[r2SCAN+rVV10] Ge(100)-2×1 with the dangling bond of every dimer atom saturated by one Br, etch step (*Ge)2(*GeBr)GeBr + HBr(g) → (*Ge)(*GeBr)GeBr2 + *GeH (HBr breaking the Ge-Ge back bond), 1.28 nm² supercell (remark: not checked against measurements): E_ads of the reactant (negative if bound) = -0.21 eV, product energy minus the sum of the isolated reactant energies = 0.47 eV
[B2GP-PLYP-D3(BJ)//ωB97X-D3(BJ)] gaseous TaCl2(OMe)⁻, doublet, anion of: dichloro(methoxo)tantalum: ΔEel(doublet → quartet) = 0.37 eV
[HSE06-D3(BJ)//r2SCAN+rVV10] a-SiO₂ slab with 4.1 surface OH per nm², reaction C2H5O* + H2O → EtOH + OH* at a full inhibitor layer of ethanol (bound by EtOH + OH* → C2H5O* + H2O; 3.4 per nm²), 1.45 nm² surface unit cell (remark: r2SCAN+rVV10 missed its lab check on layers' densities and losses; one patch of a glass that a learned potential made; the slab has a lower form): ΔE, separated reactants → adsorbed products = -0.42 eV, overall reaction energy, separated reactants to separated products = 0.16 eV, desorption energy of the gaseous by-product = 0.58 eV
[LAK on r2SCAN geometries] amorphous Ga-Zn oxide (Ga:Zn = 5:1), O atom (bonded to 4 Ga at 1.84 to 2.30 Å), defect-free, quenched sample 2 (remark: such values missed their lab check; a learned potential made the glass): C_Q(¹⁷O) = 2.58 MHz
[DFT-r2SCAN] In-Ga-Zn oxide (amorphous, 1:3:6 metal atomic ratio), Ga atom (neighbours O at 1.81, 1.82 and 1.93 Å; nearest metal Ga at 2.65 Å; 1.89 Å from the defect) with the most spin in its sphere at an O vacancy holding one H (charge 0; as H on metal; the missing O was bonded to 1 In, 2 Ga and 1 Zn; nearest metals Ga at 1.7 Å, Ga at 1.9 Å, Zn at 1.9 Å, In at 2.6 Å and Ga at 3.2 Å) (remark: a learned potential made the glass; this form is never the stable one in HSE06): Ns↑ − Ns↓ in the atom's PAW sphere = 0.054 electrons, p contribution to the atom's net spin in its projector augmented-wave (PAW) sphere = 0.084 electrons, d-orbital spin population in the atom's PAW sphere = 0.014 electrons
[LAK on r2SCAN geometries] amorphous Ga-Zn oxide (Ga:Zn = 2:1), Ga atom (neighbours O at 1.84, 1.88, 1.90 and 1.92 Å; nearest metal Ga at 3.02 Å; 6.54 Å from the defect) at an O vacancy (charge +1; the missing O was bonded to 3 Ga; nearest metals Ga at 1.5 Å, Ga at 2.2 Å, Ga at 2.6 Å, Zn at 3.3 Å and Ga at 3.3 Å) (remark: a learned potential made the glass; this form is never the stable one in HSE06): Ns↑ − Ns↓ in the atom's PAW sphere = 0.008 electrons, p contribution to the atom's net spin in its projector augmented-wave (PAW) sphere = 0.007 electrons, d-orbital spin population in the atom's PAW sphere = 0.001 electrons
[PBE0-D3(BJ)//ωB97X-D3(BJ)] the gas-phase dissociation InFBr → InF + Br (remark: not checked against measurements): BDE at 0 K = 1.37 eV
[r2SCAN-D4/SMD//B3LYP-D4] the aqueous oxidation of the Si-Sn bond of Si(OH)3-SnH3 (a cluster model of SiGeSn) by H2O2, 3 further explicit waters, etchant at 1 mol/L, multistep oxidation (remark: this method missed its lab check): overall free-energy barrier ΔG‡ (25 °C, largest climb from the reactants or any earlier minimum) = 54.3 kJ/mol, log10 of the per-bond transition state theory rate in s⁻¹ at 25 °C in 1 M etchant = 3.3
[rev-vdW-DF2] the reaction cyclo[CH(Si)CHCHCHCH]* → (Cp)* + Si* on Ni/Si-terminated NiSi(111) (remark: not checked against measurements): surface reaction energy ΔE, each adsorbate in its own cell = -0.59 eV
[DFT-PBEsol] cubic NiAl (space group Pm3̄m, No. 221), substitutional Sn on the Ni site (Sn_Ni) (remark: not checked against measurements; may not be converged with the cell's size): E_f − E_f,min for Sn sites, Ni-rich limit bounded by zero native defect formation energy = 3.04 eV, E_f − E_f,min for Sn sites, Al-rich limit bounded by zero native defect formation energy = 1.05 eV, formation energy relative to the most stable Sn site, at the midpoint of the chemical potential range = 2.05 eV
[PBEsol (partly with r2SCAN force constants) + T-matrix and Boltzmann transport] wurtzite GaN, substitutional Nb on the Ga site (Nb_Ga), defects of charge +2 at 1×10²⁰ cm⁻³, no scattering by free electrons or holes, mean over crystal directions (remark: the same calculation in r2SCAN missed its lab check on dopants that give free carriers; from a small supercell, whose images affect the defect strongly): κ_lat at 300 K with the defects modeled as pure mass disorder = 195 W/(m·K)
[DFT-r2SCAN] amorphous InGaZnO4 (cooled at 3 K/ps), O atom (bonded to 1 In, 2 Ga and 1 Zn; 3.39 Å from the defect) at interstitial H (charge -1; as H on metal; nearest metals Ga at 1.7 Å, Zn at 1.9 Å, Ga at 2.4 Å, Ga at 2.6 Å and Ga at 3.2 Å) (remark: not checked against measurements; a learned potential made the glass; usually not the lowest form at this charge; without the cell's charged background, about 0.2 eV higher per unit of positive charge; with the core hole its sign may differ): ΔEB(O 1s, initial state) with respect to the pristine-film O average = -0.18 eV, O 1s binding energy shift in the initial-state approximation, relative to the same atom without the defect = -0.29 eV
[B2GP-PLYP-D3(BJ)//ωB97X-D3(BJ)] the gas-phase dissociation ZrF4(NH3) → ZrF3(NH3) + F (remark: not checked against measurements): BDE at 0 K = 6.79 eV
[binary-encounter-Bethe (BEB) theory on Hartree-Fock orbitals with an ωB97M-V threshold] gaseous HfClBr2, name: dibromochlorohafnium (remark: not checked against measurements; Hartree-Fock's electronic state may differ from DFT's): σ_ion (total, electron impact, 8 eV) = 0.0119 Å², σ_ion (total, electron impact, 10 eV) = 0.272 Å², σ_ion (total, electron impact, 12 eV) = 0.539 Å², σ_ion (total, electron impact, 15 eV) = 2.73 Å², σ_ion (total, electron impact, 20 eV) = 6.71 Å², σ_ion (total, electron impact, 30 eV) = 11.2 Å²
[DFT (LDA)] polar Pca2₁ phase of HfO₂ with 6.25 cat.% Sc and 6.25 cat.% Nb, zero stress, single Hf₂₈Sc₂Nb₂O₆₄ SQS, homogeneous polarization switching via the tetragonal phase (remark: the same calculation in r2SCAN+rVV10 missed its lab check; real films switch at far lower fields): theoretical intrinsic coercivity from the steepest slope of the polarization-reversal path, forward = 19.0 MV/cm, Ec (intrinsic, max. path slope, backward) = 19.2 MV/cm
[HSE06 on r2SCAN geometries] one Cs interstitial in carbon-doped oxide (SiCOH) with one in four bridges being CH₂, Fermi level in the centre of the gap (remark: not checked against measurements; the glass is a bond-switching model): most stable charge state = 1 e